formula  symmetry  case  functional  ¹⁷O A-tensor eigenvalue of smallest magnitude [MHz]  ¹⁷O principal hyperfine coupling constant (middle by magnitude) [MHz]  ¹⁷O HFC principal value Aii (greatest in magnitude) [MHz]  core correction A1c to the ¹⁷O Fermi-contact hyperfine coupling [MHz]
HfSiO4  I41/amd  N on O's site, charge 0, spin 1/2, about Cs symmetry, nucleus: O with 1 Si at 1.62 Å and 2 Hf at 2.11 to 2.26 Å, 2.81 Å from the atom with the most spin, mean of 2 alike  HSE  0.34  0.47  -7.60  1.92